DFT results

With GGA-PBEsol, we obtain for CoCu2Ti4 (No. 166) (on the lattice of CoCu2Al4) a D(E) averaged from about 0.2 eV below to about 0.2 eV above EF of 1.162 states/eV per atom. Calculations on BrCl5Cs2Mn (No. 107) (spins parallel) with HSE12s yield a computed VBM–CBM gap of 1.61 eV. With r²SCAN, we obtain for Nb11Ti (No. 65) a D(E) averaged from about 0.4 eV below to about 0.4 eV above EF of 1.413 states/eV per atom. Calculations on As3Ga6InN4 (No. 160) (+0.5% biaxial strain in the (0001) plane) with r²SCAN yield a (0001) out-of-plane strain of -0.246 %.